Calculated properties

When neutral V_Rh in ScRhGa5 in P4/mmm (28-atom cell, μi = μi(pure element)) is calculated with LDA (remark: doubtful: it includes the strain energy of another functional's geometry), the formation energy is 2.50 eV.
When neutral V_Se (next to 3 Hg) in SnHgSe2 in R3m (28-site supercell) is calculated with r2SCAN+D3(BJ), the mean outward shift of the defect site's first shell of neighbours is 0.956 Å and the largest shift of a host atom is 1.018 Å.
When Ta6Nb5(001) in C2/m (6.2 Å thick) is calculated with PBEsol, the density of states within about 0.2 eV of the Fermi level is 1.071 states/eV per atom.
We ran WC on the (110) surface of AuSn4Sb in C2/c (11.4 Å film) (remark: doubtful: it includes the strain energy of another functional's geometry) and found that its surface energy is 0.43 J/m².
When YIn2Sc3Pd6 in Immm is calculated with r²SCAN, the density is 8.319 g/cm³, the mean distance to the nearest neighbour is 2.820 Å, the lattice constant a is 4.706 Å, the lattice constant b is 6.582 Å, the lattice constant c is 14.07 Å and the mean distance from In to its 8 nearest neighbours is 2.883 Å.
When neutral Zr_Zn in Zr4ZnGa in P4/mcc (24-site supercell) is calculated with r²SCAN (remark: doubtful: the average over energy may be far from the value at the Fermi level itself, and can even change the other way), the density of states within about 0.4 eV of the Fermi level is 0.970 states/eV per atom.
We ran HSE06 on YbMn2Ge2(100) in I4/mmm (5.8 Å thick) and found that its density of states within about 0.2 eV of the Fermi level is 0.299 states/eV per atom, its spin polarisation near the Fermi level is 14.84 % and its largest spin moment on one atom is 3.614 μB.
We ran SG4 on Hg_Au in Pd2AuZn in P4/mmm (substituted fraction x = 1/8) and found that its density of states within about 0.4 eV of the Fermi level is 0.276 states/eV per atom.